Calculated properties

Crystal & Symmetry & System & Method & Remark & Electronic DOS in a window of about ±0.4 eV centered on the Fermi energy [states/eV per atom] \\
\hline
ZnAl3C3 & R3m & Cd substituting for Zn, 14.3% Cd & RPBE & doubtful & 0.391 \\